Calculated properties

HSE06 on r2SCAN+rVV10 geometries run on ZrO2 (polar orthorhombic, No. 29) doped with Al on 6.25% of cation sites and H on 3.12% of anion sites, 0 GPa, one Zr30Al2O62H2 quasirandom supercell, spatially uniform +P to −P switching, tetragonal pathway finished: calculated band gap (at the transition state) = 5.41 eV
HSE06 on r2SCAN+rVV10 geometries run on an antiparallel bilayer of GaSe-type InS on ZrSe2 in AbC AccA stacking, sites lettered from the bottom, anions in capitals, strained to a common lattice (remark: not checked against measurements) finished: calculated band gap = 1.30 eV